Simulation summary

[r2SCAN] tantalum mononitride(01-12) slab in P-6m2, WC structure type, 16.3 Å relaxed slab, surface cell 1×1, cleavage spacing 0.42 Å, N/Ta terminated faces, at the Ta-terminated surface the Ta atom lying 1.10 Å below the outermost atom (remark: r2SCAN probably overstates the clean faces' magnetism): outward displacement from the bulk site = 0.04 Å, lateral displacement from the bulk site = 0.01 Å, Bader charge = 1.12 e, shortest Ta-N distance = 2.205 Å, atomic magnetic moment = 0.02 μB
[HSE06] zinc-blende SiGe in F-43m, Ni on Si's site, an ordered alloy, charge +1, spin 1/2, about C3v symmetry, nucleus: Ge with 1 Ni at 2.34 Å and 3 Si at 2.39 to 2.43 Å, 2.34 Å from the atom with the most spin, mean of 3 alike (remark: sensitive to the k-mesh; rough, as it's sensitive to the k-mesh; the isotropic part lacks core polarization): principal ⁷³Ge hyperfine value (smallest in size) = -12.7 MHz, principal ⁷³Ge hyperfine value (middle in size) = -13.9 MHz, principal ⁷³Ge hyperfine value (largest in size) = -16.6 MHz
[r²SCAN+rVV10] Ru(0001) with 0.25 ML of O in hcp hollows, (2×2), band of the rock of CH3 bonded to In (4 modes per cell) at the reacting site after the step InMe3 → InMe2* + Me*, computational cell 1.0 nm² in area (remark: not checked against measurements; the product may have lower forms): infrared intensity (per cell, field normal to the surface) = 31 km/mol
[r2SCAN] amorphous Ga-Zn oxide (Ga:Zn = 1:1), Zn atom (with a share of the trapped electrons; neighbours O at 1.89 and 2.01 Å; nearest metal Ga at 2.32 Å; 2.31 Å from the defect) at interstitial H (charge -1; as a hydroxyl; nearest metals Zn at 2.3 Å, Zn at 2.4 Å, Ga at 2.6 Å, Zn at 2.9 Å and Ga at 2.9 Å) (remark: a learned potential made the glass; metals trap two of the electrons; includes a lasting rearrangement of the glass): gain of s electrons in the atom's sphere (relative to the same atom without the defect) = 0.13
[HSE06 on r²SCAN geometries] amorphous multicomponent oxide with In, Ga and Zn cations in a mole ratio of 4:2:3, O atom (bonded to 2 In and 1 Zn; 2.38 Å from the defect) at an O vacancy with one H 3.5 Å away (charge -1; as H on metal; the missing O was bonded to 3 In and 1 Zn; the metals nearest to the vacant site are In at 1.9 Å, In at 2.2 Å, In at 2.2 Å, In at 2.4 Å and Zn at 2.9 Å) (remark: such values missed their lab check; a learned potential made the glass; it may ionize in a larger cell; metals trap two of the electrons, and in HSE06 such forms are almost never as stable as charge +1): quadrupole coupling C_Q of ¹⁷O = 5.34 MHz
[DD-PBE0 on HSE06 geometries] m-zirconium dioxide, platinum incorporated on the zirconium sublattice, charge +1, spin 1/2, about C1 symmetry, nucleus: Pt with 6 O at 1.93 to 2.10 Å, part of the defect, 1.93 Å from the atom with the most spin (remark: transition-metal guests' couplings missed their lab check; much of the isotropic part may be the PAW potential's error; the orbital term is left out, and may be large): isotropic ¹⁹⁵Pt hyperfine coupling a = -551 MHz
[LDA] polar orthorhombic (Pca21) ZrO2 with N on 3.12% of the anion sites and F on 3.12% of the anion sites, stress-free, Zr32O60N2F2 cell, uniform polarization reversal with oxygen crossing the cation planes, through Pbcm (remark: the same calculation in r2SCAN+rVV10 missed its lab check; real films switch at far lower fields): intrinsic coercive field from the path's steepest slope (forward) = 15.4 MV/cm, intrinsic coercive field from the path's steepest slope (backward) = 14.8 MV/cm
[PBEsol on r²SCAN geometries] titanium monocarbide in Fm-3m, tin incorporated on the titanium sublattice (remark: not checked against measurements): solution energy (against bulk Sn and bulk Ti) = 6.59 eV
[r2SCAN] B4 zinc(II) oxide, silver incorporated on the zinc sublattice paired with the oxygen vacancy, total spin moment of 0 μB in the +1 charge state and 1 μB in the 0 charge state (remark: one charge is never the lowest (negative U); such barriers missed their lab check, and real ones can be far lower): classical capture barrier from the configuration-coordinate curves (electron capture at charge +1) = 0.02 eV, Marcus capture barrier (electron capture at charge +1) = 0.01 eV, classical capture barrier from the configuration-coordinate curves (hole capture at charge 0) = 0.00 eV, Marcus capture barrier (hole capture at charge 0) = 0.01 eV
[r2SCAN] Ni at the Σ7 (321)[-111] STGB of bcc Mo, one segregated atom for every 0.93 nm² of boundary (remark: not checked against measurements): free-surface segregation energy from a substitutional site in bulk Mo (negative if bound) (solute at its most stable site on either fracture surface) = -1.26 eV
[r²SCAN+rVV10] P21/c monoclinic phase of HfO2 with Si dopants on 6.25% of cation sites and Ti co-dopants on 6.25%, unstressed, disorder represented by a single Hf28Si2Ti2O64 quasirandom cell (remark: a more distorted form of the stress-free monoclinic phase is lower): effective coordination number of Si = 4.9, mean bond length of Si = 1.783 Å, effective coordination number of Hf = 6.5, mean bond length of Hf = 2.110 Å, effective coordination number of Ti = 5.8, mean bond length of Ti = 1.993 Å
[r2SCAN] magnesia in Fm-3m, boron incorporated on the magnesium sublattice paired with fluorine incorporated on the oxygen sublattice, charge +2, Cs symmetry, local vibrational mode: the highest of 4: share of the mode's kinetic energy (on the defect's B) = 0.74, share of the mode's kinetic energy (on an O 1.40 Å from the defect's B) = 0.15, share of the mode's kinetic energy (on an O 1.41 Å from the defect's B, the higher in share of 2 such) = 0.04, share of the mode's kinetic energy (on an O 1.41 Å from the defect's B, the lower in share of 2 such) = 0.04, angle of the motion from a ⟨111⟩ direction (for the defect's B) = 22 degrees
[LAK on r²SCAN geometries] amorphous multicomponent oxide with In, Ga and Zn cations in a mole ratio of 5:1:6, O atom (bonded to 2 In and 2 Zn; 3.27 Å from the defect) at an O vacancy holding one H (charge -1; as H on metal; the missing O was bonded to 1 In and 2 Zn; nearest metals Zn at 1.9 Å, Zn at 2.0 Å, In at 2.4 Å, In at 2.7 Å and Zn at 2.8 Å) (remark: such values missed their lab check; a learned potential made the glass; metals trap two of the electrons, and in HSE06 such forms are almost never as stable as charge +1): quadrupole coupling C_Q of ¹⁷O = -3.83 MHz
[r²SCAN+rVV10] amorphous SiO2 surface with 4.1 OH groups per nm², band of the Si-O stretch of O bonded to C and Si (mixed with the symmetric Si-O stretch of O bonded to two Si; O-C stretch of CH3 bonded to O; 2 modes per cell) at the reacting site after the step O-H* + Si(nPr)(OMe)3 → O-Si(OMe)3* + C3H8, computational cell 1.5 nm² in area (remark: such values missed their lab check in r2SCAN+rVV10; one small patch, and a learned potential made the glass; the product may have lower forms): harmonic wavenumber of the band's lowest mode = 811 cm-1, harmonic wavenumber of the band's highest mode = 820 cm-1
[r²SCAN on HSE06 geometries] HZO in Pc, tungsten incorporated on the hafnium sublattice paired with the hafnium vacancy, polar orthorhombic phase, Hf and Zr in alternate (001) planes, charge -3, spin 1/2, about C1 symmetry, nucleus: O with 1 W at 2.02 Å, 2 Zr at 2.15 to 2.26 Å and 1 Hf at 2.37 Å, 2.02 Å from the atom with the most spin: quadrupole coupling eQVzz/h of ¹⁷O = -2.73 MHz, net spin on the atom (in its Voronoi cell) = 0.030 electrons
[HSE06 on r²SCAN geometries] amorphous In-Ga-Zn oxide (In:Ga:Zn = 1:1:4), In atom (bonded to 5 O and 1 H; to 5 O without the defect; 1.88 Å from the defect) at an O vacancy holding one H (charge -1; as H on metal; the missing O was bonded to 1 In and 2 Zn; nearest metals Zn at 1.6 Å, Zn at 1.8 Å, In at 1.8 Å, In at 2.8 Å and Zn at 2.8 Å) (remark: such values missed their lab check, which had only other elements; a learned potential made the glass; metals trap two of the electrons, and in HSE06 such forms are almost never as stable as charge +1): quadrupole coupling C_Q of ¹¹⁵In = 258 MHz